bare W(110), surface W atom (bonded to 10 W, and to O of the adsorbate; level with the adsorbate-free surface's top heavy atom; one of 4 alike) beside reacted O2 (split into 2 × O (on W)), coverage 0.88 per nm² by r2SCAN ΔSCF on r2SCAN+rVV10 geometries (remark: its lab check passed, but had no case like this; other products may be lower) -> core-level W 4f7/2 binding energy (from the Fermi level, calibrated to one measured line) 31.43 eV, core-level W 4f7/2 binding-energy shift (relative to the substrate's own line) 0.04 eV, initial-state part of the W 4f7/2 shift (relative to the substrate's own line) 0.21 eV, final-state (screening) part of the W 4f7/2 shift (relative to the substrate's own line) -0.17 eV